crystal  symmetry  system  method  remark  result
PtNi2Co2Fe  Cm  -  OFR2  -  DOS near EF (about ±0.4 eV) 0.941 states/eV per atom; spin polarization near the Fermi level -58.12 %; largest local spin magnetic moment μ_spin 2.904 Bohr magnetons
C16H10ZnN4S4  C2  ε_biax = +2% in the (010) plane, all other strains zero  LDA  -  hole effective mass mh* harmonically averaged over directions 4.486 m_0
CoVGe2  P4/nmm  -  SevenNet-0 (machine-learned potential)  doubtful: it relaxed to a cell whose proportions differ from the given one's by over 8%  average volume per atom 13.8 Å³/atom
monoclinic TaLaO4  -  -  MACE-MPA-0 (machine-learned potential)  -  ΔEf -3.44 eV per atom
Mn5WZr4  P4/mmm  cell parameters taken from Ti4WMn5  PET-OMat-S (machine-learned potential)  -  single-crystal elastic constant C44 67.22 GPa; VRH Poisson's ratio 0.362; speed of sound (longitudinal, polycrystalline) 6.495 km s⁻¹; transverse wave speed cT in a polycrystalline solid 3.025 km s⁻¹; Debye temperature ΘD from the average sound velocity 427.9 K
Mg2GeSn3O6  Cm  -  r²SCAN  -  average volume per atom 17.2 Å³/atom
Au4Ti  I4/m  uniaxial strain ε = +3% along [110]  HSE06  -  DOS near EF (about ±0.2 eV) 0.276 states/eV per atom; strain energy 3.263 meV/atom; axial stress under uniaxial loading (tensile positive) 1.877 GPa
PdNb2Te4  C2/m  -  r²SCAN  -  ΔEf -0.49 eV per atom
Ge3Bi6SbAs2  C2/m  cell parameters taken from Sn3Bi6SbAs2  WC  -  DOS near EF (about ±0.4 eV) 0.583 states/eV per atom
quadruple perovskite Sn4Cu3SrO12  -  -  LDA  -  total magnetic moment per atom 0.15 μ_B/atom
Ga2CuTlTe4  I-42m  -  PET-OMat-S (machine-learned potential)  -  ΔEf -0.17 eV per atom
V2SnS2Se4  C2/m  -  rVV10  -  ΔEf -0.52 eV per atom